DFT results

The band of the antisymmetric C-H stretch of CH3 bonded to N (the lower in wavenumber of 2 such; 9 modes per cell) at the reacting site after the step O-H* + Hf(NMe2)4 → O-Hf(NMe2)3* + HNMe2 on β-Si3N4(0001) with 6.0 OH/nm² and 6.0 NH/nm² (1.5 nm² supercell) was studied in r2SCAN+rVV10 (remark: the product may have lower forms), where its mean bond length ⟨r⟩ of the stretching bonds equals 1.099 Å and its Cartesian harmonic force constant k coupling the two atoms along their bond equals 27.9 eV/Å².
Within rev-vdW-DF2, the band of the O-H stretch of weakly hydrogen-bonded OH bonded to Hf and Si (mixed with the O-H stretch of weakly hydrogen-bonded OH bonded to Si; one mode per cell) at the reacting site after the step O-HfBr3* + H → O-HfBr2* + HBr (earlier: HfBr4 binds at O-H and loses Br as HBr) on alpha-cristobalite SiO2 (101) surface carrying 4.9 × 10¹⁴ single silanols/cm² (1.6 nm² supercell) (remark: the product may have lower forms) is found to have a mean bond length ⟨r⟩ of the stretching bonds of 0.988 Å.
Within rev-vdW-DF2, the band of the Si-H stretch of SiH2 bonded to C and Ge (2 modes per cell) at the reacting site after the step SiH3CH3(g) → SiH2CH3* + H* (at two bonded surface atoms (bare Ge and bare Ge)) on Si(110) slab with H atoms on the remaining surface sites (1.3 nm² supercell) (remark: the product may have lower forms) is found to have a mean bond length ⟨r⟩ of the stretching bonds of 1.497 Å.
The band of the Zn-C stretch of CH2 bonded to C and Zn (one mode per cell) at the reacting site after the step ZnEt2 → ZnEt* + Et* on Ru(0001), with a quarter layer of O in hcp hollows (2×2) (1.0 nm² supercell) was studied in PBEsol (remark: the product may have lower forms), where its mean bond length ⟨r⟩ of the stretching bonds equals 1.947 Å.
Within PBEsol, the band of the O-H stretch of hydrogen-bonded OH bonded to two Hf (one mode per cell) at the reacting site before the step O-H* + RuCp2 → O-Ru(C5H5)* + CpH on hydroxylated monoclinic HfO2(-111), with 2.3 terminal OH and 2.3 bridging OH per nm² (1.3 nm² cell) is found to have a mean bond length ⟨r⟩ of the stretching bonds of 1.030 Å.
The band of the symmetric Si-Cl stretch of Cl bonded to Si (mixed with the skeletal bend at Si bonded to two Cl, O and Si; the 3rd highest in wavenumber of 3 such; one mode per cell) at the reacting site before the step O-Si(SiCl3)Cl2* + H2O → O-Si(SiCl3)Cl(OH)* + HCl (earlier: Si2Cl6 binds at O-H and loses Cl as HCl; SiCl3 = trichlorosilyl) on amorphous InGaZnO4 with 6.9 OH per nm² (1.2 nm² cell) was studied in rev-vdW-DF2 (remark: one small patch, and a learned potential made the glass), where its mean bond length ⟨r⟩ of the stretching bonds equals 2.068 Å.
Within rev-vdW-DF2, the band of the N-H stretch of NH bonded to two Mo and N (one mode per cell) at the reacting site after the step N2H4 → NHNH2* + H* (N2H4 dissociates at a bond to H) on pristine Mo(110) (1.1 nm² supercell) (remark: the product may have lower forms) is found to have a mean bond length ⟨r⟩ of the stretching bonds of 1.029 Å.
Within PBEsol, the band of the Mo-Cl stretch of Cl bonded to Mo (one mode per cell) at the reacting site before the step MoO2Cl* → MoO2* + Cl* (earlier: MoO2Cl2 dissociates at its bond to Cl) on pristine Rh(111) (1.0 nm² supercell) is found to have a mean bond length ⟨r⟩ of the stretching bonds of 2.252 Å.